Calculated properties

When the (010) orthorhombic Cu2GeS3 surface (No. 44) (film 22.1 angstroms in thickness) is calculated with HSE06 hybrid DFT (remark: doubtful: it includes the strain energy of another functional's geometry), the surface energy is 0.27 J/m2.
We ran r2SCAN meta-GGA on the (010) orthorhombic Pt2B surface (No. 58) (film 8.4 angstroms in thickness) and found that its surface energy is 2.06 J/m2.
We ran HSE06 hybrid DFT on the (10-10) trigonal Y3Sb2S surface (No. 164) (film 3.6 angstroms in thickness) (remark: doubtful: it includes the strain energy of another functional's geometry) and found that its surface energy is 1.30 J/m2.
We ran HSE06 hybrid DFT on the (101) tetragonal TaNb2Mo3 surface (No. 123) (film 9.1 angstroms in thickness) (remark: doubtful: it includes the strain energy of another functional's geometry) and found that its surface energy is 3.22 J/m2.